{"formula": "PbCd2SeTe2", "sg": "Cm", "xc": "DFT (r2SCAN)", "V/N [Å³ per atom]": 36.4}
{"formula": "SnCaTeO6 (11-20) surface", "sg": "P312, no. 149", "case": "film thickness 10.6 Å", "xc": "DFT-PBEsol", "valence band maximum below the vacuum level [eV]": 6.96}